Simulation summary

Au₃Ni₆PdSn₂ in P-3m1 / PBEsol / formation enthalpy -0.10 eV per atom
VPtS3Se in Pm / r²SCAN+rVV10 / net spin moment 0.17 Bohr magnetons per atom
Ge₂IrNb₂ in P4/mbm / MACE-MPA-0 (machine-learned potential) / compression modulus 183 GPa
GeLa₂Lu₂OSi in Cmcm / SevenNet-l3i5 (machine-learned potential) / Voigt–Reuss–Hill shear modulus 33.73 GPa / Young's modulus (Voigt–Reuss–Hill average) 90.43 GPa / highest phonon frequency at q = 0 for the cell used in the calculation 327.8 cm-1 / ΔE vs. I4mm order 1.821 meV per atom / Poisson's ratio ν_H in the Hill approximation 0.341 / longitudinal acoustic velocity (polycrystalline average) 4.282 km s⁻¹